Calculated properties

YGaAlN3 (space group Imm2) by PET-OMat-S (machine-learned potential) => volume 11.2 Å³ per atom